DFT results

| crystal | system | theory | remark | result |
|---|---|---|---|---|
| indium zinc oxide (amorphous, 1 In per 1 Zn) | Zn atom (bonded to 4 O; 3.21 Å from the defect) at interstitial H (charge -1; as H on metal; nearest metals Zn at 1.6 Å, Zn at 1.8 Å, In at 2.6 Å, In at 2.8 Å and Zn at 3.2 Å) | LAK on r²SCAN geometries | such values missed their lab check; a learned potential made the glass; usually not the lowest form at this charge; includes a lasting rearrangement of the glass | C_Q (e²qQ/h) of ⁶⁷Zn 31.4 MHz |
| a-InGaZnO4 (cooling rate 270 K/ps) | Zn atom (bonded to 4 O; 2.97 Å from the defect) at an O vacancy holding one H (charge -1; as H on metal; the missing O was bonded to 1 In and 2 Ga; nearest metals Ga at 1.7 Å, Ga at 1.8 Å, In at 2.5 Å, Ga at 3.4 Å and Zn at 3.4 Å) | LAK on r²SCAN geometries | such values missed their lab check; a learned potential made the glass; metals trap two of the electrons, and in HSE06 such forms are almost never as stable as charge +1; includes a lasting rearrangement of the glass | C_Q (e²qQ/h) of ⁶⁷Zn 25.4 MHz |
| amorphous In-Ga-Zn oxide (In:Ga:Zn = 5:1:6) | Zn atom (bonded to 4 O; 3.66 Å from the defect) at interstitial H (charge +1; as a hydroxyl; nearest metals Zn at 2.5 Å, Zn at 2.6 Å, In at 2.6 Å, In at 2.6 Å and In at 2.8 Å) | DFT (r2SCAN) | such values missed their lab check; a learned potential made the glass; the sign means little, as η is near 1 | C_Q (e²qQ/h) of ⁶⁷Zn -22.1 MHz; asymmetry η_Q of the quadrupole coupling tensor 0.91 |
| amorphous In-Ga-Zn oxide (In:Ga:Zn = 1:3:6) | Zn atom (bonded to 4 O; 2.69 Å from the defect) at an O vacancy holding two H (charge +2; as one H on metal and a hydroxyl; the missing O was bonded to 1 In, 1 Ga and 2 Zn; nearest metals Ga at 1.9 Å, Zn at 2.0 Å, Zn at 2.2 Å, In at 3.1 Å and Ga at 3.5 Å) | DFT (r2SCAN) | such values missed their lab check; a learned potential made the glass; the sign means little, as η is near 1 | C_Q (e²qQ/h) of ⁶⁷Zn -11.7 MHz; asymmetry η_Q of the quadrupole coupling tensor 0.98 |
| gallium zinc oxide (amorphous, 1 Ga per 5 Zn) | Zn atom (bonded to 4 O; 3.87 Å from the defect) at an O vacancy holding one H (charge +1; as H on metal; the missing O was bonded to 4 Zn; nearest metals Zn at 1.8 Å, Zn at 1.9 Å, Zn at 1.9 Å, Zn at 2.7 Å and Ga at 3.8 Å) | DFT (r2SCAN) | such values missed their lab check; a learned potential made the glass | C_Q (e²qQ/h) of ⁶⁷Zn 21.7 MHz; asymmetry η_Q of the quadrupole coupling tensor 0.62 |
| indium zinc oxide (amorphous, 1 In per 5 Zn) | Zn atom (bonded to 4 O; 3.45 Å from the defect) at interstitial H (charge -1; as H on metal; nearest metals Zn at 1.6 Å, Zn at 1.7 Å, Zn at 2.4 Å, Zn at 2.6 Å and Zn at 3.1 Å) | HSE06 on r²SCAN geometries | such values missed their lab check; a learned potential made the glass; usually not the lowest form at this charge | C_Q (e²qQ/h) of ⁶⁷Zn -10.2 MHz |
| amorphous In-Ga-Zn oxide (In:Ga:Zn = 1:1:4) | Zn atom (bonded to 4 O; 3.05 Å from the defect) at an O vacancy holding one H (charge -1; as H on metal; the missing O was bonded to 1 In, 1 Ga and 2 Zn; nearest metals Zn at 1.6 Å, In at 1.6 Å, Zn at 2.1 Å, Zn at 2.4 Å and Ga at 2.9 Å) | DFT (r2SCAN) | such values missed their lab check; a learned potential made the glass; it may ionize in a larger cell; metals trap two of the electrons, and in HSE06 such forms are almost never as stable as charge +1 | C_Q (e²qQ/h) of ⁶⁷Zn 14.1 MHz; asymmetry η_Q of the quadrupole coupling tensor 0.61 |
| amorphous In-Ga-Zn oxide (In:Ga:Zn = 1:1:2) | Zn atom (bonded to 5 O at 2.00 to 2.27 Å), defect-free, quenched sample 4 | HSE06 on r²SCAN geometries | such values missed their lab check; a learned potential made the glass | C_Q (e²qQ/h) of ⁶⁷Zn -13.4 MHz |
| amorphous InGaZnO_x (In/Ga/Zn molar ratio 2/1/1) | Zn atom (bonded to 5 O at 1.96 to 2.31 Å), defect-free, quenched sample 7 | DFT (r2SCAN) | such values missed their lab check; a learned potential made the glass | C_Q (e²qQ/h) of ⁶⁷Zn -21.5 MHz; asymmetry η_Q of the quadrupole coupling tensor 0.57 |
| amorphous InGaZnO_x (In/Ga/Zn molar ratio 1/3/2) | Zn atom (bonded to 3 O and 1 H; to 4 O without the defect; 1.67 Å from the defect) at interstitial H (charge -1; as H on metal; nearest metals Zn at 1.7 Å, Zn at 1.7 Å, Ga at 2.8 Å, Ga at 3.0 Å and Ga at 3.4 Å) | HSE06 on r²SCAN geometries | such values missed their lab check; a learned potential made the glass; usually not the lowest form at this charge | C_Q (e²qQ/h) of ⁶⁷Zn -22.3 MHz |
| amorphous In-Ga-Zn oxide (In:Ga:Zn = 3:1:2) | Zn atom (bonded to 5 O; to 4 O without the defect; 3.78 Å from the defect) at interstitial H (charge -1; as H on metal; nearest metals Ga at 1.6 Å, Zn at 2.1 Å, In at 3.1 Å, Zn at 3.2 Å and In at 3.3 Å) | DFT (r2SCAN) | such values missed their lab check; a learned potential made the glass; usually not the lowest form at this charge; includes a lasting rearrangement of the glass | C_Q (e²qQ/h) of ⁶⁷Zn 23.5 MHz; asymmetry η_Q of the quadrupole coupling tensor 0.67 |
| indium zinc oxide (amorphous, 1 In per 3 Zn) | Zn atom (bonded to 3 O and 1 H; to 4 O without the defect; 1.72 Å from the defect) at an O vacancy holding one H (charge -1; as H on metal; the missing O was bonded to 1 In and 3 Zn; nearest metals Zn at 2.0 Å, Zn at 2.1 Å, Zn at 2.4 Å, In at 2.5 Å and Zn at 3.1 Å) | DFT (r2SCAN) | such values missed their lab check; a learned potential made the glass; it may ionize in a larger cell; metals trap two of the electrons, and in HSE06 such forms are almost never as stable as charge +1; includes a lasting rearrangement of the glass | C_Q (e²qQ/h) of ⁶⁷Zn 17.6 MHz; asymmetry η_Q of the quadrupole coupling tensor 0.50 |
| gallium zinc oxide (amorphous, 1 Ga per 1 Zn) | Zn atom (bonded to 4 O at 1.88 to 2.01 Å), defect-free, quenched sample 2 | LAK on r²SCAN geometries | such values missed their lab check; a learned potential made the glass | C_Q (e²qQ/h) of ⁶⁷Zn -19.4 MHz |